Calculated properties

harmonic transition-state theory on rev-vdW-DF2 gives the reaction Cu(dmap)2* → Cu(CH3N(CH3)CH2C(CH3)O)(dmap)* + H* on Al-terminated θ-CuAl2(001) (dmap: 1-dimethylamino-2-propoxide) (remark: this method missed its lab check on barriers; a bond is so stretched that an adsorbate may be little more than its pieces; the barrier may be too low, as DFT didn't follow the whole path) a log₁₀(k_−1/s⁻¹), reverse step, per site with θ = 1 for each reacting adsorbate, T = 300 °C of 3.7.

ωB97M-V//ωB97X-D3(BJ) predicts that the gas-phase dissociative electron attachment e⁻ + GeHEt → GeH + C2H5⁻ (remark: not checked against measurements) has a thermochemical threshold at 0 K of 2.76 eV.

r²SCAN gives the N_O defect in a-In-Ga-Zn-O with a cation ratio of In:Ga:Zn = 1:1:2 (at an O site originally bonded to Zn at 1.93 Å, Zn at 2.01 Å, In at 2.08 Å, Zn at 2.11 Å) (remark: a learned potential made the glass; not checked against measurements, and a related check on crystals missed; one site in one model) a (-/+) CTL above the VBM of 0.93 eV.

r²SCAN+rVV10//rev-vdW-DF2 predicts that the surface reaction MoHO2F_ads → MoO2F_ads + H_ads on single-crystal Mo(110) (remark: the same calculation in rev-vdW-DF2 missed its lab check) has a transition-state energy relative to the adsorbed reactant of 0.19 eV.